Calculated properties

Compound & Case & Functional & Remark & ΔE_seg for the preferred segregation site, vs an interstitial site in bulk CoSi₂ (<0 = bound) [eV] \\
\hline
interstitial B in the Σ11 (113)[1-10] symmetric tilt GB of CaF2-structured CoSi₂ & one solute atom per 0.94 nm² & PBEsol & not checked against measurements & -1.51 \\